Calculated properties

Formula; Space group; Case; Functional; Remark; Surface formation energy [J/m²]
AgO; P21/c; (111) surface; DFT-r2SCAN; -; 0.8
Ir5MnY2B2; P4/mbm; (2 0 1)-oriented surface; DFT-r2SCAN; -; 2.0
BaBeTe2; I-42d; (102) surface; r²SCAN+rVV10; -; 0.4
Pd2Ti5C4; R-3m; (0001)-oriented surface; DFT-r2SCAN; -; 1.0
Al2Ge2Te5; P-3m1; (0001) surface; r²SCAN+D4; -; 0.1
W2BaO6; C2/m; (1 1 -1)-oriented surface; r²SCAN+U; -; 0.5
Rb13NaMgGe16; P21/c; (001) surface; DFT-r2SCAN; perhaps lowered by a distortion; 0.3
LaN; P4/nmm; (2 1 0)-oriented surface; r²SCAN+rVV10; -; 1.1
AlNb; Cmmm; (0 1 0)-oriented surface; DFT-r2SCAN; -; 1.9
CeGe7O16; P1; (011) surface; DFT-r2SCAN; -; 0.7
W4V2B2C5; P-6m2; (20-21)-oriented surface; DFT-r2SCAN; -; 3.3
Cd9Mg3Cs8Te4S12; Pc; (1 1 1)-oriented surface; r²SCAN+rVV10; -; 0.5
N3H12KSn4F12; P1; (0 0 1)-oriented surface; DFT-r2SCAN; -; 0.1
TiCuSe2; R3m; (11-20)-oriented surface; DFT-r2SCAN; -; 0.4
skutterudite Ir2Sn3Te3; R-3; (31-42)-oriented surface; r²SCAN+rVV10; -; 1.2
Mo2SiSe2S4; Cmm2; (0 4 1)-oriented surface; r²SCAN+rVV10; may be polar; 0.7
Ni4B3; C2221; (1 1 2)-oriented surface, no spin; DFT-r2SCAN; -; 2.4
Ge2WO2F6; Pc; (0 0 1)-oriented surface; r²SCAN+rVV10; perhaps lowered by a distortion; 0.4
NbBiO5; P-1; (1 0 0)-oriented surface; DFT-r2SCAN; -; 0.7
CuGeO3; P-62m; (10-10)-oriented surface; r²SCAN+U+rVV10; -; 0.2
Ir5B2P; I4/mcm; (1 0 3)-oriented surface; DFT-r2SCAN; perhaps lowered by a distortion; 1.4
Ta6Ni16Ge3Si4; I4/mmm; (301) surface, no spin; DFT-r2SCAN; -; 2.4
CsAgZrS3; P21/m; (11-1) surface; DFT-r2SCAN; -; 0.3
Ni4Fe2MnTiSb4; P-42m; (1 0 1)-oriented surface; DFT-r2SCAN; -; 1.4
PtCoP; Pnma; (0 1 2)-oriented surface, no spin; DFT-r2SCAN; -; 1.6
AlCuPd2; Fm-3m; (1 1 0)-oriented surface; DFT-r2SCAN; -; 1.5
OsSeS; R3; (02-21)-oriented surface; DFT-r2SCAN; -; 1.6
Sn2CdMgAs4; I-4; (1 0 2)-oriented surface; r²SCAN+rVV10; -; 0.8
BiAu3Pt2Pd4; I4/mmm; (1 1 6)-oriented surface; r²SCAN+rVV10; -; 1.6
NbRuO4; P21/c; (1 1 -1)-oriented surface; DFT-r2SCAN; -; 1.4
Ga2Ge2O7; P21/c; (001) surface; DFT-r2SCAN; -; 1.1
Hf2ON2; C2/c; (310) surface; DFT-r2SCAN; -; 1.8